## MgSc2S4 (space group R-3m), +1.8% shear strain between [11-20] and [1-100]
rev-vdW-DF2 results
hole mass (harmonic mean over directions): 2.013 m_e
energy relative to the unstrained cell: 0.344 meV/atom
shear stress: 0.257 GPa

## InO4V (space group I41/a), [100]–[001] shear strain: +1.5%
HSE results
remark: doubtful
hole mass (harmonic mean over directions): 1.766 m_e

## ClF3K2Pd (space group Amm2)
r²SCAN results
remark: doubtful
hole mass (harmonic mean over directions): 1.712 m_e

## Ba3O4Sr (space group Cmmm)
DFT-LDA results
hole mass (harmonic mean over directions): 0.894 m_e

## C4F6 (space group R-3m), under 3 GPa
rVV10 results
remark: doubtful
hole mass (harmonic mean over directions): 5.487 m_e

## AlB2P2Sb (space group P3m1)
vdW-DF3-opt1 results
hole mass (harmonic mean over directions): 0.285 m_e

## Pb4Al6O12Te (space group I-43m)
mBJ results
remark: doubtful
hole mass (harmonic mean over directions): 3.304 m_e

## Ba2Cl2PTl (space group P-6m2), ε_biax = +3% in the (0001) plane
MS2 results
remark: doubtful
hole mass (harmonic mean over directions): 3.168 m_e

## Al4BaPbSe4Te4 (space group C222)
SCAN results
hole mass (harmonic mean over directions): 0.511 m_e
median energy of the optical transitions: 4.895 eV

## CdMg2O6Sn3 (space group Cm), [100]–[010] shear strain: +2.25%
MGGAC results
remark: doubtful
hole mass (harmonic mean over directions): 0.899 m_e

## C3H12GaN (space group R3m)
vdW-DF3-opt1 results
hole mass (harmonic mean over directions): 1.819 m_e

## MgPb4SSe4 (space group I4/m), under 1.5 GPa
AM05 results
hole mass (harmonic mean over directions): 0.194 m_e

## C6H10Cl4N4Pt (space group P-1), under 1 GPa
HISS results
remark: doubtful
hole mass (harmonic mean over directions): 3.762 m_e

## β-Y2Si2O7 (space group C2/m), at 3 GPa
mBJ results
remark: doubtful
hole mass (harmonic mean over directions): 2.977 m_e

## Hg3PI3 (space group Pm)
r²SCAN results
hole mass (harmonic mean over directions): 0.229 m_e
shear modulus (Hill average): 5.79 GPa
Young's modulus (Hill average): 15.72 GPa
Poisson's ratio (Hill average): 0.357
longitudinal speed of sound in a polycrystal: 1.990 km/s

## InS (space group Pnnm), uniaxially strained by +1.5% along [001]
GGA-PBEsol results
remark: doubtful: it relaxed to a cell whose proportions differ from the given one's by over 8%
hole mass (harmonic mean over directions): 0.304 m_e
energy relative to the unstrained cell: 0.914 meV/atom
uniaxial stress, positive in tension: 0.923 GPa

## AgBiBr6Cs2 (space group Fm-3m), (001) in-plane biaxial strain of +2.4%, no out-of-plane cell relaxation
SCAN results
hole mass (harmonic mean over directions): 0.372 m_e
energy relative to the unstrained cell: 6.529 meV/atom
mean in-plane stress, positive in tension: 1.212 GPa

## BiSbSe3 (space group Cc)
revTPSS results
hole mass (harmonic mean over directions): 0.557 m_e

## high-temperature hexagonal Al2BaO4, ε_biax = -1.2% in the (0001) plane
r²SCAN results
remark: doubtful
hole mass (harmonic mean over directions): 2.118 m_e

## Zn4HgSeTe4 (space group P1), +2.4% biaxial strain in the (001) plane, other dimensions held
vdW-DF-cx results
hole mass (harmonic mean over directions): 0.137 m_e

## Li3NaNb4O12 (space group Im-3m)
AK13 results
remark: doubtful
hole mass (harmonic mean over directions): 1.826 m_e

## AuCl3 (space group P21/c), under 8 GPa
DFT-LDA results
hole mass (harmonic mean over directions): 1.154 m_e

## NiPt2Si3Ti3 (space group P3m1), uniaxially strained by +2% along [11-20]
GGA-PBEsol results
remark: doubtful
hole mass (harmonic mean over directions): 1.517 m_e

## C2N2O6S2 (space group C2/c), at 4.5 GPa
DFT-LDA results
remark: doubtful
hole mass (harmonic mean over directions): 4.782 m_e

## CuGa2PS2 (space group I-4m2)
DFT-LDA results
hole mass (harmonic mean over directions): 0.235 m_e
shear modulus (Hill average): 44.39 GPa
Young's modulus (Hill average): 114.8 GPa
elastic constant C11: 164.6 GPa
elastic constant C12: 40.64 GPa

## BaRb2S4Zn2 (space group P-1), ordered, space group P-1, 50% unlike pairs
r²SCAN results
remark: doubtful
hole mass (harmonic mean over directions): 0.892 m_e

## HgK2Se4Si (space group I-42m)
TPSS results
hole mass (harmonic mean over directions): 1.172 m_e

## LaO4P (space group I41/a)
GGA-PBEsol results
hole mass (harmonic mean over directions): 2.658 m_e

## BiMoN3 (space group Ama2)
GGA-PBEsol results
hole mass (harmonic mean over directions): 0.440 m_e

## H3ILiN (space group P21)
rSCAN results
remark: doubtful
hole mass (harmonic mean over directions): 1.148 m_e

## beta-Ga2Se3 (space group Cc)
GLLB-SC results
hole mass (harmonic mean over directions): 0.416 m_e

## CdMg2S4Zn (space group P1)
GGA-PBEsol results
hole mass (harmonic mean over directions): 0.476 m_e